Simulation summary

compound	system	theory	remark	mean phonon-defect scattering rate from the force-constant change alone (2 THz) [ns⁻¹]	mean phonon-defect scattering rate from the force-constant change alone (3 THz) [ns⁻¹]	mean phonon-defect scattering rate from the force-constant change alone (4 THz) [ns⁻¹]	mean phonon-defect scattering rate from the force-constant change alone (6 THz) [ns⁻¹]	mean phonon-defect scattering rate from the force-constant change alone (8 THz) [ns⁻¹]	mean phonon-defect scattering rate from the force-constant change alone (12 THz) [ns⁻¹]
3C-SiC	Nb_C, q = +3, Nb relaxed off-site to a vacancy–interstitial-like geometry, no electron–phonon scattering, defect density 1e20 cm⁻³	HSE06 (partly with r2SCAN force constants) + T-matrix and Boltzmann transport	the same calculation in r2SCAN missed its lab check on dopants that give free carriers; the defect's scattering is probably a little low	0.53	3.3	15	290	220	210